Compound & Case & Functional & Remark & ¹¹⁵In quadrupole coupling C_Q (eQV_zz/h) [MHz] & Electric-field-gradient (EFG) asymmetry η \\
\hline
InGaZnO4 in a low-density amorphous state at 5.53 g/cm³ & In atom (bonded to 4 O at 2.02 to 2.07 Å), sample 8, generated by quenching, no defect introduced & r²SCAN & such values missed their lab check, which had only other elements; a learned potential made the glass & 139 & 0.45 \\